Relaxed structures from a DFT study of the reaction SiH2Cl2* → SiH2Cl* + Cl* on Si-terminated TaSi2(10-12) precovered with 7.9 Br per nm²

They can include metastable forms and reference structures, such as a clean host or a free molecule. Learned potentials proposed many of the starting structures, and made any amorphous part.

A slab (Br12Si60Ta27), relaxed in rev-vdW-DF2 with the first 45 atoms held:
99
Lattice="14.3049 0 0 -4.6427 10.6756 0 0 0 25" pbc="T T F"
Si 10.787 1.638 6
Si 6.519 2.264 6.038
Si -0.298 5.197 6
Si 9.74 5.822 6.038
Si 2.923 8.755 6
Si -1.344 9.381 6.038
Si 13.721 0.529 6.488
Si 2.636 4.087 6.488
Si 5.857 7.646 6.488
Ta 8.317 0.564 6.88
Si 4.068 1.101 6.86
Ta 11.538 4.123 6.88
Si 7.289 4.66 6.86
Ta 0.454 7.681 6.88
Si 10.509 8.218 6.86
Ta 0.257 3.004 7.31
Ta 3.478 6.563 7.31
Ta 6.698 10.121 7.31
Ta 1.67 0.107 7.74
Ta 4.891 3.665 7.74
Ta 8.112 7.224 7.74
Si 9.069 3.049 7.759
Si -2.015 6.607 7.759
Si 1.205 10.166 7.759
Si 12.182 1.921 8.132
Si 1.098 5.48 8.132
Si 4.319 9.038 8.132
Si 6.761 2.045 8.581
Si 2.493 2.671 8.62
Si 9.981 5.604 8.581
Si 5.714 6.229 8.62
Si -1.103 9.162 8.581
Si 8.935 9.788 8.62
Si 9.695 0.936 9.069
Si -1.389 4.494 9.069
Si 1.831 8.053 9.069
Si 0.042 1.508 9.442
Si 3.263 5.067 9.442
Si 6.483 8.625 9.442
Ta 4.291 0.971 9.461
Ta 7.512 4.53 9.461
Ta 10.733 8.088 9.461
Ta 10.536 3.411 9.891
Ta -0.548 6.97 9.891
Ta 2.672 10.528 9.891
Ta 4.086 7.601 10.24
Ta 11.95 0.505 10.316
Ta 0.867 4.081 10.306
Si 8.259 7.019 10.305
Si -2.807 10.569 10.324
Si 5.066 3.453 10.35
Si 8.157 2.314 10.69
Si 11.407 5.882 10.68
Si 0.303 9.433 10.694
Si 12.775 3.11 11.149
Si 6 6.048 11.13
Si 2.678 2.449 11.215
Si 9.1 9.541 11.204
Si 1.695 6.62 11.31
Si 4.89 10.184 11.277
Si 8.916 4.913 11.639
Si 5.693 1.361 11.747
Si -2.18 8.457 11.73
Ta 0.26 1.446 11.969
Ta 6.713 8.478 11.977
Si 10.292 1.908 12.089
Ta 3.597 4.982 12.064
Si -0.663 5.522 12.123
Si 2.403 9.098 12.152
Ta 3.334 0.22 12.419
Ta 9.768 7.341 12.39
Ta 6.516 3.866 12.502
Ta 11.147 4.402 12.796
Si 4.3 7.883 12.787
Si 12.265 0.834 12.9
Ta 7.93 0.896 12.889
Ta 0.052 8.022 12.867
Si 0.866 3.901 12.976
Si -3.707 9.912 13.065
Si 4.125 2.721 13.204
Si 7.529 6.278 13.179
Si 8.813 3.255 13.457
Si -2.254 6.655 13.486
Si -1.228 2.941 13.842
Si 0.934 10.321 13.773
Si 5.282 6.038 13.885
Si 2.416 5.012 14.346
Br 6.888 9.819 14.318
Br 2.683 1.369 14.787
Br 1.8 7.217 14.884
Br 9.836 8.611 14.893
Br 5.789 2.982 15.019
Br 8.663 0.552 15.27
Br 9.956 4.141 15.29
Br -1.325 7.701 15.318
Br -0.936 2.373 16.041
Br 5.333 6.533 16.102
Br 0.845 10.309 16.092
Br 2.451 4.283 16.477
